DFT results

At the r2SCAN meta-GGA level, the (1 1 0) facet of rocksalt lithium chloride (19.7 Å thick layer) shows a surface energy of 0.39 J m-2. According to GGA-PBE, the (0 0 1) facet of molybdenum tetraphosphide (MoP4) in No. 15 (5.4 Å thick layer) has a work function Φ of 5.00 eV.